Calculated properties

## Sr2YPtO6 [P21/c]
r2SCAN results
PDOS(E$_{F}$) of strontium 4d orbitals per eV per atom of Sr: 0.072
PDOS(E$_{F}$) of yttrium 4d orbitals per eV per atom of Y: 0.031
PDOS(E$_{F}$) of platinum 5d orbitals per eV per atom of Pt: 1.74
PDOS(E$_{F}$) of oxygen 2p orbitals per eV per atom of O: 0.43

## YIrPdIn [F-43m]
r2SCAN results
real part ε$_{1}$ of the complex permittivity for 633 nm light: -4.0
imaginary permittivity ε″ at 633 nm: 9.6

## BaHBr [P4/nmm]
r2SCAN+rVV10 results
dE_g/dP: -92.4 meV/GPa
calculated dE_g/d ln V: 3.15 eV
calculated volume deformation potential of the minimum direct band gap: 3.15 eV
incompressibility K: 34.1 GPa

## TaNbVRu [P4mm]
r2SCAN results
N(E$_{F}$) including spin-orbit coupling: 0.48 per eV per atom
cohesive energy per atom with spin-orbit coupling (SOC): 6.46 eV per atom

## Sc$_{3}$MgZn$_{4}$ [I4/mmm]
r2SCAN results
wavelength at the reflectance minimum: 700 nm
reflectance at the dip minimum: 45 %

## Nb$_{2}$NiSe$_{4}$S$_{2}$ [C2/m]
r2SCAN+rVV10 results
E$_{F}$-referenced center of mass of the occupied S 3p partial DOS: -3.27 eV

## Ba4CaTa3O12 [Im-3m]
r2SCAN results
bulk modulus: 155 GPa

## HfCuIn [Cmcm]
r2SCAN results
modulus of the copper nuclear quadrupole coupling e²Qq/h: 4.08 MHz
highest Cu NQR frequency: 2.29 MHz
electric field gradient V$_{zz}$ at In: -9.32 ×10²¹ V/m²
In quadrupolar asymmetry parameter η$_{Q}$: 0.77
modulus of the indium nuclear quadrupole coupling e²Qq/h: 174 MHz
highest In NQR frequency: 27.6 MHz